DFT results

At the r²SCAN level, B2 La3 N3 Ni2 (#139) shows a plasma frequency ωp of 4.17 eV, a √⟨v_F²⟩ of 5.15 ×10⁵ m/s, a resistivity–mean free path product (ρλ) of 15.0 ×10⁻¹⁶ Ω m², a minimum plasma frequency of 2.52 eV, a ħω_p (max) of 4.79 eV and a figure of merit ρλ along the optimal transport axis of 11.4 ×10⁻¹⁶ Ω m².
According to r²SCAN, Cu1 Ga1 Pt1 (#12) has an imaginary part of the interband dielectric function at 3 eV of 9.9 and an imaginary part of the interband dielectric function at 5 eV of 7.6.
At the HSE level, La1 Mg1 O6 Sr1 Ta1 (#7) shows a theoretical band gap of 5.8 eV.
At the r²SCAN level, FeRh4PdGa2 (P4/mmm) shows a Fe 3d electron count per atom (filled states) of 6.4, a DOS-weighted average of E − EF over occupied Fe 3d states of -4.01 eV, a Rh 4d electron count per atom (filled states) of 8.4, a DOS-weighted average of E − EF over occupied Rh 4d states of -2.76 eV, a Pd 4d electron count per atom (filled states) of 9.2 and a DOS-weighted average of E − EF over occupied Pd 4d states of -3.06 eV.